Computed values

According to mBEEF, Al4BaPbS8 (space group P422) has an electron effective mass of 1.72 m0.
According to DFT-PBEsol, Co7Rh4Ru3 (space group P3m1) has a near-Fermi-level density of states (DOS, window half-width ≈ 0.4 eV) of 1.141 states/eV per atom, a DOS spin polarization near EF of -11.73 % and a maximum site-projected spin moment of 1.749 Bohr magnetons.